MoReS4 [C2/m, No. 12]
functional: PBE+D3(BJ)
DOS within ~0.4 eV of EF: 0.414 states/eV per atom

ordered Ta0.5Nb0.5C [P4/mmm, No. 123], substitutional Ti impurity at the Ta site (Ti_Ta), dopant: Ti, 25%
functional: revPBE
DOS within ~0.4 eV of EF: 0.345 states/eV per atom

Cu7Ni [Fm-3m], neutral Ni vacancy, 32-atom cell
functional: DFT-LDA
DOS within ~0.4 eV of EF: 0.375 states/eV per atom

LaYPt4Si4 [Cmmm, No. 65], neutral Pt vacancy (V_Pt) (site 1 of 2), 30 atoms per supercell
functional: r²SCAN
DOS within ~0.4 eV of EF: 0.371 states/eV per atom

NbMoAl10 [R-3, No. 148], neutral Mo vacancy (V_Mo), 48 atoms per supercell
functional: r²SCAN
DOS within ~0.4 eV of EF: 0.247 states/eV per atom

Ag3Pd [Pm-3m, No. 221], neutral Ag vacancy (V_Ag), 32 atoms per supercell
functional: GGA-PBEsol
DOS within ~0.4 eV of EF: 0.294 states/eV per atom

PtNiAl3 [Cm, No. 8], substitutional Si impurity at the Al site (Si_Al) (next to 6 Al, 2 Ni and 3 Pt), -0.5% (11-20) epitaxial strain, dopant fraction 1/18
functional: GGA-PBEsol
DOS within ~0.4 eV of EF: 0.230 states/eV per atom

La2BC3 [Amm2, No. 38]
functional: r²SCAN
DOS within ~0.4 eV of EF: 0.231 states/eV per atom